Calculated properties

At the PET-OMat-S (machine-learned potential) level, Sn2NiAg5 (space group Pmm2) shows a lowest optical phonon at the zone centre (negative if imaginary) of 12.81 cm⁻¹.
At the DFT-r2SCAN level, tin diselenide (space group Fd-3m) shows a computed smallest direct gap of 0.707 eV. Experimentally, SnSe2 (CdI2 type (C6), P-3m1) has a smallest direct gap of 1.62 eV (direct transition, optical absorption).
At the DFT-PBE level, Zn2CdMgO4 (space group R3m) (under biaxial strain of -1.5% in the (0001) plane) shows a hole mass (harmonic mean over directions) of 0.579 m_e, an energy relative to the unstrained cell of 3.759 meV/atom and a mean in-plane stress, positive in tension of -2.975 GPa.
According to DFT-PBEsol, Ge6O (space group P-31m) (10 GPa) (remark: doubtful: the k-mesh, or the interpolation on it, may be too coarse) has a density of states within about 0.2 eV of the Fermi level of 0.446 states/eV per atom.